Task: estimate the DFT-r2SCAN result for trigonal BiCrTeO₆ (space group P3̄1c).
Answer: ΔE_f -1.59 eV per atom